LaYSe3 in Pnma, temp. 300 K
functional: r²SCAN+rVV10
lattice thermal conductivity: 2.3 W m-1 K-1
isotopically pure lattice thermal conductivity: 2.3 W m-1 K-1
lattice contribution to the thermal conductivity with 100 nm grains: 1.8 W m-1 K-1
thermal diffusivity due to phonons: 1.5 mm²/s
ρc_v: 1.52 MJ/(m³ K)
heat-capacity-weighted anharmonic phonon linewidth as a percentage of frequency: 1.5

Mg3Fe2O7 in Cmc2_1, temp. 300 K
functional: r²SCAN+U
a-axis phonon thermal conductivity κ_ph: 3.9 W m-1 K-1
lattice thermal conductivity κ_l in the b direction: 3.9 W m-1 K-1
lattice thermal conductivity along the c axis: 3.8 W m-1 K-1

RbVF4·2H2O in C2/c, temp. 300 K
functional: r²SCAN+U
a-axis phonon thermal conductivity κ_ph: 1.2 W m-1 K-1
lattice thermal conductivity κ_l in the b direction: 0.70 W m-1 K-1
lattice thermal conductivity along the c axis: 0.93 W m-1 K-1

Rb2Pt3S4 in Fmmm, at 600 K
functional: r²SCAN+rVV10
lattice thermal conductivity: 1.2 W m-1 K-1
isotopically pure lattice thermal conductivity: 1.2 W m-1 K-1
lattice contribution to the thermal conductivity with 100 nm grains: 1.1 W m-1 K-1
thermal diffusivity due to phonons: 0.70 mm²/s
ρc_v: 1.66 MJ/(m³ K)
heat-capacity-weighted anharmonic phonon linewidth as a percentage of frequency: 3.9

BaBAsS4 in Pnma, temp. 600 K
functional: r²SCAN+rVV10
lattice thermal conductivity: 0.91 W m-1 K-1
isotopically pure lattice thermal conductivity: 0.91 W m-1 K-1
lattice contribution to the thermal conductivity with 100 nm grains: 0.81 W m-1 K-1
thermal diffusivity due to phonons: 0.57 mm²/s
ρc_v: 1.59 MJ/(m³ K)
heat-capacity-weighted anharmonic phonon linewidth as a percentage of frequency: 6.2

KMnP in P4/nmm, temp. 600 K
functional: r²SCAN
lattice thermal conductivity: 3.7 W m-1 K-1
isotopically pure lattice thermal conductivity: 3.7 W m-1 K-1
lattice contribution to the thermal conductivity with 100 nm grains: 2.8 W m-1 K-1
thermal diffusivity due to phonons: 2.0 mm²/s
ρc_v: 1.79 MJ/(m³ K)
heat-capacity-weighted anharmonic phonon linewidth as a percentage of frequency: 3.2

CuMg2GaS4 in I-42m, temp. 600 K
functional: r²SCAN
lattice thermal conductivity: 3.0 W m-1 K-1
isotopically pure lattice thermal conductivity: 3.0 W m-1 K-1
lattice contribution to the thermal conductivity with 100 nm grains: 2.0 W m-1 K-1
thermal diffusivity due to phonons: 1.5 mm²/s
ρc_v: 1.95 MJ/(m³ K)
heat-capacity-weighted anharmonic phonon linewidth as a percentage of frequency: 5.3

Ba3LaRhO6 in R-3c, temp. 300 K
functional: r²SCAN
lattice thermal conductivity: 4.4 W m-1 K-1
isotopically pure lattice thermal conductivity: 4.5 W m-1 K-1
lattice contribution to the thermal conductivity with 100 nm grains: 3.2 W m-1 K-1
thermal diffusivity due to phonons: 2.1 mm²/s
ρc_v: 2.14 MJ/(m³ K)
heat-capacity-weighted anharmonic phonon linewidth as a percentage of frequency: 2.1